L12 Cu3Ag in Pm-3m / PET-OMat-S (machine-learned potential) / polycrystalline shear modulus in the Voigt-Reuss-Hill approximation 38.22 GPa / Hill-averaged Young's modulus 104.0 GPa / single-crystal elastic constant C11 150.5 GPa / single-crystal elastic constant C12 110.0 GPa / single-crystal elastic constant C44 58.35 GPa / ν (Hill average) 0.360
ScAgIn2 in Pm-3m / MACE-MPA-0 (machine-learned potential) / polycrystalline shear modulus in the Voigt-Reuss-Hill approximation 11.09 GPa / Hill-averaged Young's modulus 31.15 GPa / highest Γ-point phonon frequency of the simulation cell 175.6 1/cm / energy relative to the Fm-3m ordering -6.307 meV atom⁻¹ / ν (Hill average) 0.405
Ba2Tl2O5 in Ima2, #46 / MACE-MPA-0 (machine-learned potential) / polycrystalline shear modulus in the Voigt-Reuss-Hill approximation 27.61 GPa / Hill-averaged Young's modulus 73.49 GPa / ν (Hill average) 0.331 / polycrystalline longitudinal elastic wave velocity vl 3.835 km s⁻¹ / speed of sound (shear waves, polycrystal) 1.927 km s⁻¹ / elastic-constant Debye temperature TD 241.4 K
HgB2C8N8 in P-3m1, #164 / rev-vdW-DF2 / polycrystalline shear modulus in the Voigt-Reuss-Hill approximation 5.46 GPa / Hill-averaged Young's modulus 14.81 GPa / single-crystal elastic constant C11 28.24 GPa / single-crystal elastic constant C12 16.89 GPa / single-crystal elastic constant C13 8.86 GPa
CoAu7 in I4/mmm, #139 / EAM (force field) (remark: doubtful) / polycrystalline shear modulus in the Voigt-Reuss-Hill approximation 35.00 GPa / Hill-averaged Young's modulus 98.44 GPa / ν (Hill average) 0.406 / polycrystalline longitudinal elastic wave velocity vl 3.476 km s⁻¹ / speed of sound (shear waves, polycrystal) 1.381 km s⁻¹ / elastic-constant Debye temperature TD 183.8 K
NaIn3P2Te2 in P-4m2, #115 / SevenNet-l3i5 (machine-learned potential) (remark: doubtful: the cell is unstable against strain in DFT) / polycrystalline shear modulus in the Voigt-Reuss-Hill approximation 9.69 GPa / Hill-averaged Young's modulus 26.47 GPa / single-crystal elastic constant C11 62.64 GPa / single-crystal elastic constant C12 15.79 GPa / single-crystal elastic constant C13 22.28 GPa / single-crystal elastic constant C33 49.50 GPa
Sn2Si11C in Imm2, #44 / PET-OMat-S (machine-learned potential) / polycrystalline shear modulus in the Voigt-Reuss-Hill approximation 46.58 GPa / Hill-averaged Young's modulus 117.4 GPa / ν (Hill average) 0.260 / hardness (Vickers, empirical estimate) 7.034 GPa / polycrystalline longitudinal elastic wave velocity vl 6.673 km s⁻¹ / speed of sound (shear waves, polycrystal) 3.801 km s⁻¹
AlSiSb in P-3m1, #164 / MACE-MPA-0 (machine-learned potential) / polycrystalline shear modulus in the Voigt-Reuss-Hill approximation 20.77 GPa / Hill-averaged Young's modulus 55.57 GPa / single-crystal elastic constant C11 87.68 GPa / single-crystal elastic constant C12 40.80 GPa / single-crystal elastic constant C13 39.99 GPa / single-crystal elastic constant C33 97.59 GPa
Ta2SiGe in Pmmm / PET-OMAD-S (machine-learned potential) / polycrystalline shear modulus in the Voigt-Reuss-Hill approximation 61.27 GPa / Hill-averaged Young's modulus 164.7 GPa / ν (Hill average) 0.344 / polycrystalline longitudinal elastic wave velocity vl 4.622 km s⁻¹ / speed of sound (shear waves, polycrystal) 2.256 km s⁻¹ / elastic-constant Debye temperature TD 299.7 K
Ga2Al2As3Sb in P3m1, #156 / GFN1-xTB (tight binding) / polycrystalline shear modulus in the Voigt-Reuss-Hill approximation 25.37 GPa / Hill-averaged Young's modulus 66.70 GPa / single-crystal elastic constant C11 95.70 GPa / single-crystal elastic constant C12 46.45 GPa / single-crystal elastic constant C13 33.39 GPa / single-crystal elastic constant C33 122.8 GPa
Ca2YTe3 in P-3m1, #164 / MACE-MPA-0 (machine-learned potential) / polycrystalline shear modulus in the Voigt-Reuss-Hill approximation 25.13 GPa / Hill-averaged Young's modulus 62.62 GPa / single-crystal elastic constant C11 72.22 GPa / single-crystal elastic constant C12 21.30 GPa / single-crystal elastic constant C13 29.45 GPa / single-crystal elastic constant C33 65.14 GPa
KReBr6 in R-3 / PET-OMat-S (machine-learned potential) / polycrystalline shear modulus in the Voigt-Reuss-Hill approximation 2.84 GPa / Hill-averaged Young's modulus 7.57 GPa / single-crystal elastic constant C11 11.70 GPa / single-crystal elastic constant C12 5.53 GPa / single-crystal elastic constant C13 4.88 GPa / single-crystal elastic constant C33 13.15 GPa